According to DFT-r2SCAN, the (001) surface of ZrTiN2 [I41/amd] (6.6 Å film) has a theoretical electronic band gap of 0.00 eV.

At the DFT-PBEsol level, the Al3Cu2Ag3 (11-20) surface [R3m, No. 160] (4.2 Å thick) shows a surface energy γ of 1.24 J/m2.

According to DFT-HSE06, a neutral Nb monovacancy (site 3 of 4) in Nb4TaZrN6 [P3m1, No. 156] (supercell size: 48 atoms) has a N(E) within ~0.4 eV of EF of 0.206 states/eV per atom.

At the DFT-PBEsol level, the Zn6Ag5Au (100) surface [C2/m, No. 12] (13.5 Å thick) shows a surface energy γ of 1.00 J/m2.

According to DFT-HSE06, Ga4N2PAs [Cm] has a N(E) within ~0.2 eV of EF of 0.065 states/eV per atom.

According to r2SCAN+SOC, a neutral P monovacancy (site 1 of 2) in ordered InP0.5Sb0.5 [P-3m1, No. 164] (36-atom simulation cell, with respect to the elemental phases) (remark: doubtful) has a formation energy of 0.89 eV.

At the DFT-PBEsol level, neutral antisite Pd on the Au sublattice (next to 4 Au and 8 Pd) in Au4Pd3 [Immm, No. 71] (35-atom simulation cell, Au-rich chemical potentials) shows a formation energy of 0.43 eV.

According to rev-vdW-DF2, the InPd4Y5 (101) surface [P4/mmm, No. 123] (3.4 Å thick) has a theoretical electronic band gap of 0.00 eV.

According to MACE-MPA-0 (machine-learned potential), the ordered AlP0.25As0.5Sb0.25 (100) surface [I-42m, No. 121] (14.4 Å thick) has a surface energy γ of 0.93 J/m2.

At the DFT-HSE06 level, F replacing O in WCaO4 [I41/amd, No. 141] (sublattice concentration 1/24) shows an energy of substitution of 0.82 eV.

At the DFT-HSE06 level, the Ni2IrSb6 (11-20) surface [P-31m, No. 162] (6.6 Å thick) shows a workfunction of 4.61 eV.

According to PBE0@PBE, a nanosheet of InS has a conduction band minimum below the vacuum level of 3.94 eV.

At the DFT-r2SCAN level, NiPt2Co5 [R3m, No. 160] shows a N(E) within ~0.4 eV of EF of 0.909 states/eV per atom, a spin polarisation of the electronic states near the Fermi level of -64.95 % and a maximum atom-resolved spin moment of 2.076 μ_B.

According to DFT-HSE06, Bi replacing vanadium in VHfO4 [C2/m, No. 12] (sublattice concentration 1/6) has a theoretical largest energy gap near the Fermi level of 2.398 eV, a theoretical energy of the lowest unoccupied state relative to the highest occupied state of 2.398 eV, a total magnetic moment per cell of 4 μ_B and a maximum atom-resolved spin moment of 0.804 μ_B.

At the PET-OMAD-S (machine-learned potential) level, AlGa5InSb7 [Cm, No. 8] (small pair separation) shows a binding energy Eb of the defect pair (negative for attraction) of -0.013 eV.

At the DFT-r2SCAN level, the Ru3Cr (10-10) surface [P63/mmc, No. 194] (11.5 Å thick) (remark: doubtful: the cells may be in different spin or electronic states, so their differences needn't come from the stated change) shows a workfunction of 4.73 eV.